Calculated properties

Task: estimate the ωB97M-V//ωB97X-D3(BJ) result for the gas-phase dissociative ionization e⁻ + RuO2(OH)2 → RuO2(OH)⁺ + OH + 2 e⁻ (remark: not checked against measurements).
Answer: minimum energy thermochemically required for the reaction at 0 K 12.84 eV

Q: What does PBE0-D3(BJ)//ωB97X-D3(BJ) give for the gas-phase dissociative ionization e⁻ + Hdmap → (CH3)2NCH2C(CH3)OH⁺ (rearranged) + H + 2 e⁻ (parent molecule: 1-dimethylamino-2-propanol)?
A: The minimum energy thermochemically required for the reaction at 0 K is 8.66 eV.

Q: What does B2GP-PLYP-D3(BJ)//ωB97X-D3(BJ) give for the gas-phase dissociative ionization e⁻ + WSCl3 → WCl3⁺ + S + 2 e⁻ (remark: not checked against measurements; a ground state's spin is unsure)?
A: The minimum energy thermochemically required for the reaction at 0 K is 13.40 eV.

Q: What does CCSD(T)//ωB97X-D3(BJ) give for I⁺ fragment ion production via e⁻ + SI2 → SI + I⁺ + 2e⁻ in the gas phase (remark: not checked against measurements)?
A: The minimum energy thermochemically required for the reaction at 0 K is 11.78 eV.

Q: What does PBE0-D3(BJ)//ωB97X-D3(BJ) give for the gas-phase dissociative ionization e⁻ + PtMe2(cod) → PtMe2⁺ + cod + 2 e⁻ (cod: 1,5-cyclooctadiene) (remark: not checked against measurements)?
A: The minimum energy thermochemically required for the reaction at 0 K is 10.89 eV.

Q: What does ωB97M-V//ωB97X-D3(BJ) give for the gas-phase dissociative electron attachment e⁻ + SnEt4 → SnEt3⁻ + C2H5 (remark: not checked against measurements)?
A: The minimum energy thermochemically required for the reaction at 0 K is 1.15 eV.

Task: estimate the B2GP-PLYP-D3(BJ)//ωB97X-D3(BJ) result for the gas-phase dissociative electron attachment e⁻ + WOCl4(SMe2) → WOCl3(SMe2)⁻ + Cl (remark: not checked against measurements).
Answer: minimum energy thermochemically required for the reaction at 0 K 0.72 eV

Task: estimate the r2SCAN-D4//ωB97X-D3(BJ) result for the gas-phase dissociative ionization e⁻ + HOCH2CH2OH → HOCH2CH2O + H⁺ + 2 e⁻ (parent molecule: ethylene glycol).
Answer: minimum energy thermochemically required for the reaction at 0 K 17.78 eV